RuCp adsorbed on Ru(10-11) was studied in rev-vdW-DF2, where its net Bader charge on the adsorbate equals 0.10 e, its work function change on adsorption (one adsorbate per 0.93 nm²) equals -0.79 eV and its highest harmonic wavenumber of the adsorbate equals 3162 cm-1. Within rev-vdW-DF2, CCC adsorbed on the Mo(321) surface is found to have a net Bader charge on the adsorbate of -2.18 e, a work function change on adsorption (one adsorbate per 1.11 nm²) of 0.12 eV and a highest harmonic wavenumber of the adsorbate of 1091 cm-1.